Simulation summary

r2SCAN meta-GGA gives SrRhH₈ in I4mm, no. 107 a H Bader charge of -0.22 e.

r2SCAN meta-GGA predicts that Li₂FeH₇ in Fmm2, no. 42 has a H Bader charge of -0.34 e.

r2SCAN meta-GGA gives K₂NiH₆ in Fm-3m, no. 225 a H Bader charge of -0.34 e.

DFT (PBEsol) gives CsGaH4 in Pnma a H Bader charge of -0.43 e.